With r2SCAN+rVV10, we obtain for VMg3N2Se2 [P2_1/m, #11] a density ρ of 4.17 g cm⁻³, a signed distance to the hull of all other phases (positive above) of 142 meV atom⁻¹, an E_coh per atom of 4.40 eV/atom and a DOS at the Fermi level of 0.17 per eV per atom. With r2SCAN+rVV10, we obtain for SnIn2O5 [P1, #1] a density ρ of 7.22 g cm⁻³, a signed distance to the hull of all other phases (positive above) of 36 meV atom⁻¹ and an E_coh per atom of 4.77 eV/atom. With r2SCAN meta-GGA, we obtain for SnBa2F8 [C2/m, #12] a density ρ of 4.48 g cm⁻³, a signed distance to the hull of all other phases (positive above) of 35 meV atom⁻¹ and an E_coh per atom of 4.86 eV/atom. With r2SCAN+rVV10, we obtain for MgZn2O5C [Cm, #8] (spin-paired calculation) a density ρ of 4.38 g cm⁻³ and an E_coh per atom of 4.87 eV/atom. With r2SCAN meta-GGA, we obtain for TaZr8N9 [I4/mmm, #139] a density ρ of 8.06 g cm⁻³, a signed distance to the hull of all other phases (positive above) of 58 meV atom⁻¹, an E_coh per atom of 7.19 eV/atom and a DOS at the Fermi level of 0.34 per eV per atom. With r2SCAN+U, we obtain for SnNi5F12 [I4_1md, #109] a density ρ of 4.80 g cm⁻³ and a signed distance to the hull of all other phases (positive above) of 78 meV atom⁻¹. Calculations on AlGa2Ru4Cr [I4mm, #107] with r2SCAN meta-GGA yield a density ρ of 9.66 g cm⁻³, a signed distance to the hull of all other phases (positive above) of 7 meV atom⁻¹, an E_coh per atom of 5.10 eV/atom and a DOS at the Fermi level of 0.94 per eV per atom. Calculations on YSiO2N [Pnma, #62] with r2SCAN meta-GGA yield a density ρ of 5.66 g cm⁻³, a signed distance to the hull of all other phases (positive above) of 321 meV atom⁻¹ and an E_coh per atom of 6.41 eV/atom. With r2SCAN meta-GGA, we obtain for MoScN2 [P3m1, #156] a density ρ of 6.66 g cm⁻³, a signed distance to the hull of all other phases (positive above) of 83 meV atom⁻¹, an E_coh per atom of 6.09 eV/atom and a DOS at the Fermi level of 0.35 per eV per atom. Calculations on Al2Co3Mn [P4/mmm, #123] with r2SCAN meta-GGA yield a density ρ of 6.87 g cm⁻³, a signed distance to the hull of all other phases (positive above) of 28 meV atom⁻¹, an E_coh per atom of 4.49 eV/atom and a DOS at the Fermi level of 0.34 per eV per atom. Calculations on RhCoGe [Cmcm, #63] with r2SCAN meta-GGA yield a density ρ of 9.92 g cm⁻³, an E_coh per atom of 4.94 eV/atom and a DOS at the Fermi level of 0.565 per eV per atom. With r2SCAN+rVV10, we obtain for Mo2ZrO6 [P2_1/c, #14] a density ρ of 6.26 g cm⁻³, a signed distance to the hull of all other phases (positive above) of 21 meV atom⁻¹, an E_coh per atom of 6.58 eV/atom and a DOS at the Fermi level of 0.11 per eV per atom. Calculations on Zn3O2 [P-4m2, #115] with r2SCAN meta-GGA yield a density ρ of 6.14 g cm⁻³, a signed distance to the hull of all other phases (positive above) of 33 meV atom⁻¹, an E_coh per atom of 3.30 eV/atom and a DOS at the Fermi level of 0.06 per eV per atom. Calculations on CaSiAs2 [I-42d] with r2SCAN meta-GGA yield a density ρ of 3.75 g cm⁻³, a signed distance to the hull of all other phases (positive above) of 73 meV atom⁻¹ and an E_coh per atom of 3.82 eV/atom. Calculations on ZrSrSi [P2_1/m, #11] with r2SCAN meta-GGA yield a density ρ of 3.98 g cm⁻³, a signed distance to the hull of all other phases (positive above) of 82 meV atom⁻¹, an E_coh per atom of 4.64 eV/atom and a DOS at the Fermi level of 0.42 per eV per atom. With r2SCAN meta-GGA, we obtain for Ga2BeGeN4 [I-4, #82] a density ρ of 5.61 g cm⁻³, a signed distance to the hull of all other phases (positive above) of 19 meV atom⁻¹ and an E_coh per atom of 4.75 eV/atom.